Simulation summary

r²SCAN run on tetragonal Sc12In3Sn in P4/mmm, tetragonal (remark: doubtful: the average over energy may be far from the value at the Fermi level itself, and can even change the other way) finished: average DOS within approximately ±0.4 eV of the Fermi level = 1.465 states/eV per atom